Compound	Symmetry	Case	Method	Remark	Result
LaYGeO₅	Pc	neutral Ge monovacancy (site 1 of 2), pure-element reservoirs, 32-atom supercell	PET-OMat-S (machine-learned potential)	-	E_f 8.7 eV
ordered Hf₀.₅Ti₀.₅Si₂	Amm2	Ga dopant on a Si site (site 3 of 4), 25% Ga substitution	DFT (PBEsol)	doubtful	length of lattice vector c 13.92 Å
Cd₂SbPO₆	-	nanosheet	hybrid DFT (HSE06)	-	calculated energy band gap 1.9 eV
L12 HfRh₃	-	Mo dopant on a Hf site, 1 of 8 replaced	DFT (PBE)	-	DOS within ~0.4 eV of E_F 0.830 states/eV per atom